Computed values

- Cs2NaIrO6 (Fm-3m): DFT (PBEsol) bulk modulus K 43 GPa
- V4Al3 (I4/mmm, no. 139): PET-OMat-S (machine-learned potential) bulk modulus K 143 GPa
- SrMg2H6 (P-31m): PET-MAD-S 1.6 (machine-learned potential) bulk modulus K 40 GPa
- Cs2CdGeCl6 (Fm-3m, no. 225): DFT (PBEsol) bulk modulus K 33 GPa
- Ta2W2Nb (I4mm, no. 107): MACE-MPA-0 (machine-learned potential) bulk modulus K 257 GPa
- Na2HfTeO6 (R-3, no. 148): DFT (PBEsol) bulk modulus K 140 GPa
- LaTlSSe (P-6m2, no. 187): DFT (PBEsol) bulk modulus K 43 GPa
- SrThBr6 (C2/m, no. 12): rVV10 bulk modulus K 18 GPa
- Ti6ZnAl (Pm-3, no. 200): PET-OMAD-S (machine-learned potential) bulk modulus K 110 GPa
- TiSi2-type RuAl2: r2SCAN meta-GGA bulk modulus K 186 GPa
- MnAlPb (Pnma, no. 62): DFT (PBEsol) bulk modulus K 64 GPa
- Ta4ZnC2S (P-6m2, no. 187): DFT (PBEsol) bulk modulus K 205 GPa
- germanium diarsenide (Pa-3, no. 205): r2SCAN meta-GGA bulk modulus K 68 GPa
- K3Na3O2S (Cm, no. 8): MACE-MPA-0 (machine-learned potential) bulk modulus K 19 GPa
- Ba4Pd3PtTe4 (C2, no. 5): r2SCAN meta-GGA bulk modulus K 58 GPa
- GeSn10C (P3m1, no. 156): DFT (PBEsol) bulk modulus K 46 GPa
- TaWMoSi6 (Fmm2): PET-MAD-S 1.6 (machine-learned potential) bulk modulus K 179 GPa
- MgLuAu2Zn2 (P-3m1): DFT (PBEsol) bulk modulus K 96 GPa
- ordered AgGa0.5Al0.5O2 (I-4, no. 82): PET-OMat-S+D3(BJ) (machine-learned potential) (remark: doubtful: the cell is unstable against strain in DFT) bulk modulus K 111 GPa
- Ca3AlN (Pm-3m, no. 221): SevenNet-l3i5 (machine-learned potential) bulk modulus K 56 GPa
- RbHgGaF6 (P312, no. 149): HISS+SOC bulk modulus K 31 GPa
- ordered Hg0.25Zn0.75Se0.75Te0.25 (Pmm2, no. 25): Stillinger-Weber (force field) bulk modulus K 66 GPa
- CaCdSn2P4 (I-4): DFT (PBEsol) bulk modulus K 56 GPa
- Al3SnCu2 (Fmm2, no. 42): DFT (PBEsol) bulk modulus K 101 GPa
- Ta3WN4 (P-6m2): HSE06 hybrid DFT bulk modulus K 384 GPa
- scheelite-type lanthanum orthoarsenate: DFT (PBEsol) bulk modulus K 137 GPa
- Co8AgPd (C2/m, no. 12): DFT (PBEsol) bulk modulus K 208 GPa
- Sn3Ge3Si4 (R3m): PET-OMat-S (machine-learned potential) bulk modulus K 56 GPa
- Ca6SnS8 (Fm-3m, no. 225): PET-OMat-S (machine-learned potential) bulk modulus K 50 GPa
- InB3P2Sb2 (P-4m2): DFT (PBEsol) bulk modulus K 101 GPa
- Ta4ZrVN6 (P-6): MACE-MPA-0 (machine-learned potential) bulk modulus K 236 GPa
- Ca2OPo (P4/nmm, no. 129): DFT (PBEsol) bulk modulus K 52 GPa